Simulation summary

AlCdZr2Ni4In2 in Amm2, #38 by MACE-MPA-0 (machine-learned potential) (remark: doubtful: the cell and its end members may not have kept one structure) → energy of mixing from CdZrNi2In and AlZrNi2In in the Cmmm structure 4.894 meV/atom